Simulation summary

FeCo₂Se₄ in C2/m by PBEsol => calculated electronic band gap 0.00 eV
Cd₃S₂Te in Imm2 by HISS+SOC => calculated electronic band gap 1.67 eV
ScMnFe₂C in P4/mmm, neutral Vac_C, vs. pure elements, 40 atoms/cell by PBEsol => E_f 2.24 eV
ZnInSn in F-43m, (110) surface plane, 18.6 Å thick film by HISS (remark: doubtful: it includes the strain energy of another functional's geometry) => E_surf 0.48 J/m^2
fluorite-type PtSn₂, (311) surface plane, 7.8 Å thick film by PBEsol => E_surf 0.88 J/m^2
Au₈CdCu₅Zn₂ in P-1, intermediate pair configuration by PET-MAD-S 1.6 (machine-learned potential) => E_int of the pair (< 0 for attraction) -0.141 eV
SrNi₂Si₂ in I4/mmm, (101) surface plane, 7.5 Å thick film by HSE06 (remark: doubtful: it includes the strain energy of another functional's geometry) => E_surf 1.00 J/m^2
ordered LiIn₀.₅Ga₀.₅Se₂ in I-4, neutral Vac_In, 40-atom simulation cell by PBE0 => M_tot per cell 1 μB, maximum local spin moment 0.128 μB
Cs₂Sr₄BiSbO₁₀ in C2/m by PBEsol => strong-absorption edge at α = 10 × 10⁴ cm⁻¹ 2.692 eV, R(589 nm) 15.33 %, n at 589 nm 2.286, extinction coefficient at 589 nm 0.027, n at 193 nm 2.252, extinction coefficient at 193 nm 0.831
Ti₃In in Pm-3n, Cd_In, site fraction 1/8 by PBEsol => substitution energy 0.52 eV
CsMg₄As₃ in P4/mmm, Ge_As (8-fold site), site fraction 1/12 by HSE06 => calculated max. energy gap near EF 1.716 eV, calculated gap between the highest occupied and lowest unoccupied levels 0.000 eV
Sn₂BiSbS₅ in Cm by HSE06 => calculated electronic band gap 0.25 eV